Calculated properties

## a-In-Ga-O (cation ratio In:Ga = 1:2), Ga atom (bonded to 4 O; 3.92 Å from the defect) at an O vacancy (charge 0; the missing O was bonded to 3 Ga; nearest metals Ga at 1.6 Å, Ga at 1.7 Å, Ga at 2.3 Å, Ga at 2.9 Å and Ga at 3.1 Å)
LAK on r2SCAN geometries results
remark: such values missed their lab check; a learned potential made the glass
C_Q(⁷¹Ga): -31.3 MHz

## beta-Ga₂O₃ (space group No. 12), substitutional titanium impurity at the gallium site neighboring a substitutional silicon impurity at the gallium site, charge +1, spin 1/2, on the Ga site with 4 O at a mean 1.84 Å and the Ga site with 6 O at a mean 2.00 Å, about Cs symmetry, nucleus: Ti with 6 O at 1.96 to 2.14 Å, part of the defect and with the most spin
DD-PBE0 on HSE06 geometries results
remark: transition-metal guests' couplings missed their lab check; much of the isotropic part may be the PAW potential's error; the orbital term is left out, and may be large
⁴⁷Ti Fermi contact term a_iso: 39.3 MHz

## 4H-SiC (space group P63mc), Pd on Si's site, 4H polytype, charge 0, spin 1, on the hexagonal site of Si, about Cs symmetry, nucleus: Pd with 4 C at 2.03 to 2.10 Å, part of the defect and with the most spin
PBEsol on HSE06 geometries results
remark: the ground state is unsure
atomic spin population (Voronoi partitioning): 0.548 electrons

## β-Si₃N₄ (space group No. 176), silicon on the nitrogen site neighboring a substitutional magnesium impurity at the silicon site, charge -2, spin 1/2, on the N site with 3 Si at a mean 1.74 Å, about Cs symmetry, nucleus: N with 2 Si at 1.65 to 1.66 Å and 1 Mg at 1.95 Å, 2.8 Å from the atom with the most spin, mean of 2 alike
PBEsol on HSE06 geometries results
¹⁴N isotropic hyperfine coupling constant: 12.0 MHz
¹⁴N anisotropic hyperfine constant b (A∥ = a + 2b): 2.63 MHz
CQ(¹⁴N): 1.32 MHz
atomic spin population (Voronoi partitioning): 0.055 electrons

## amorphous indium gallium zinc oxide with an atomic ratio of In:Ga:Zn = 2:1:3, Zn atom (bonded to 4 O; 3.70 Å from the defect) at an O vacancy (charge 0; the missing O was bonded to 2 In and 2 Zn; nearest metals In at 1.6 Å, Zn at 1.8 Å, In at 2.3 Å, Zn at 2.5 Å and Zn at 3.4 Å)
LAK on r2SCAN geometries results
remark: such values missed their lab check; a learned potential made the glass
⁶⁷Zn C_Q: 18.2 MHz

## MgZnO₂ (Pmc2₁) with 3.12% F substitution for O (1.3×10²¹ cm⁻³), ordered alloy, periodic array of neutral dopants, site beside 2 Mg and 2 Zn, at the undoped r2SCAN lattice, site symmetry m, no spin-orbit coupling
TASK on r2SCAN geometries results
remark: the same calculation in HSE06 missed its lab check; another form is close in energy, and other methods may prefer it
optical effective mass along a of the undoped host in the rigid-band approximation at the same electron concentration: 0.502 m_e
optical effective mass along b of the undoped host in the rigid-band approximation at the same electron concentration: 0.531 m_e
m*_opt ∥ c (undoped host, rigid bands, same n): 0.513 m_e

## monoclinic HfO₂(010) slab contacted on both sides by TiN(001), O atom (bonded to 1 Si at 1.68 Å and 2 Hf at 2.15 to 2.31 Å; bonded to the added Si; 2.1 Å into the monoclinic HfO2(010) from the electrode's outer plane) at Si on Ti's site (0.5 Å outside the electrode's outer plane) in a stack
r2SCAN ΔSCF results
remark: atoms' shifts narrowly missed their lab check; one small model of the interface; the stack has a lower, rebuilt form
defect-induced shift in the O 1s binding energy of the same atom: 1.08 eV

## the reaction Ir(cod)(Cp)* → Ir(cod)* + (Cp)* on Ir(111) precovered with 1.2 (Cp) per nm², 1.61 nm² cell, cod: 1,5-cyclooctadiene
rev-vdW-DF2 results
remark: this method missed its lab check on clean surfaces' barriers; any barrier to entering the layer is left out; DFT didn't follow the whole path
Ea,app (from the gas-phase reactant): 0.06 eV

## Si₂N₂O (space group No. 36), hafnium diffusing interstitially, path: the lowest for long-range travel along one line, charge +2
r²SCAN results
remark: not checked against measurements
Em: 1.24 eV
migration volume (positive if pressure raises the barrier): 3.8 Å3

## cubic ZnTe, substitutional gadolinium impurity at the zinc site
r2SCAN+rVV10 with HSE06 band edges + a polaron self-interaction correction results
remark: a charge may not be stable; this method missed its lab check on levels
zero-phonon line energy E_ZPL for capture of a hole by the defect with charge 0: 1.79 eV
lattice relaxation energy for hole capture by the 0 charge state: 0.34 eV
average phonon energy for hole capture in charge state 0: 16 meV
lower bound on the HR factor for hole capture at charge 0: 21.3
classical activation energy for non-radiative capture of a hole by the defect with charge 0: 1.57 eV
emission linewidth at room temperature for hole capture by the 0 charge state: 0.32 eV

## P diffusion along the coincidence interface of Ru(0001) with Si-terminated 3C-SiC(111), coincidence-site match of 4:3 surface cells, θ = 30°, SiC strain 1.4%, 1.4%
r²SCAN results
remark: this method missed its lab check; an idealized interface
Em(P_Ru–V_Ru) along [21̄1̄0]: 1.07 eV
Em(P_Ru–V_Ru) along [011̄0]: 1.07 eV
P interstitial/interstitialcy migration energy, [21̄1̄0] direction: 0.88 eV
P interstitial/interstitialcy migration energy, [011̄0] direction: 0.88 eV

## intermetallic ScAl (space group No. 221), free-standing 0.76 nm diameter [100] nanowire, 8 atoms per unit cell, composition Al₄Sc₄
PBEsol on rescaled r2SCAN geometries results
maximum magnetic moment per atomic site: 0.15 Bohr magnetons
minimum local magnetic moment (negative if antiparallel to the largest): 0.00 Bohr magnetons
sum of local magnetic moments per 8-atom cell: 0.45 Bohr magnetons

## aqueous equilibrium [Zn(C2H4NO2)2(H2O)2] + C2H4NO2⁻ ⇌ [Zn(C2H4NO2)3]⁻ + 2 H2O, ligand, in any protonation state: glycinate
ωB97M-V/SMD//B3LYP-D4 with no outer waters results
remark: this method missed its lab check; the method's mean absolute error on like measurements is 9.3 log units
log₁₀ K_bind (25 °C): 8.5
standard reaction Gibbs energy at 25 °C: -48.6 kJ/mol

## Si3Ge (P-4m2) with B on 0.521% of the Si sites (1.9×10²⁰ cm⁻³), ordered alloy, periodic array of neutral dopants, site beside 4 Si, at the undoped r2SCAN lattice, site symmetry -42m, no spin-orbit coupling
r²SCAN results
remark: the same calculation in HSE06 missed its lab check; another form is close in energy, and other methods may prefer it
hole optical effective mass: 0.315 m_e
bare plasma energy: 0.908 eV

## Si(001) surface covered with Si₄O₅N₂, Si dangling bond (backed by three Si, a centre of the Pb family) with As in place of the Si near the interface, 0.9 Å from interface 1 on the Si side
HSE results
remark: one site in one model; shallow levels aren't counted
q for all EF within the Si band gap: 0.00 e

## a bilayer of MoSSe (Se-Mo-S from the bottom) on MoSSe (S-Mo-Se from the bottom) in AbA AbA stacking, at -4% biaxial strain, sites lettered from the bottom, anions in capitals
optB86b-vdW results
remark: not checked against measurements; sensitive to the choice of valence shells
energy measured from that of the AbA BcB registry: 55.93 meV per unit cell
spacing of the atomic planes bounding the van der Waals gap: 3.800 Å